{"formula": "HfC (hafnium monocarbide)", "sg": "I4/mmm, No. 139", "case": "N incorporated on the C sublattice (N_{C}), under +1% of biaxial strain in the (001) plane, 25% N", "xc": "DFT-r2SCAN", "DOS within ~0.4 eV of EF [states/eV per atom]": 0.157}